Computed values

Within optB88-vdW//rev-vdW-DF2, CH3C(C)C(CH)CH3(a) → CH3C(C)CCH3(a) + CH(a) on the ruthenium (0001) surface (remark: not checked against measurements) is found to have a reaction energy with each species adsorbed separately of 0.05 eV.

the loss of one H atom from adsorbed MoO(OH)I2 to the Mo(110) surface, leaving MoO2I2* and H* was studied in rev-vdW-DF2 (remark: this method puts whole depositions too far uphill), where its reaction energy with each species adsorbed separately equals -1.07 eV.